NbZr2TiN4 (P4/mmm, No. 123)
functional: PET-OMat-S (machine-learned potential)
compression modulus: 256 GPa

Pd2Si (palladium silicide) (Fm-3m, No. 225)
functional: r2SCAN
compression modulus: 174 GPa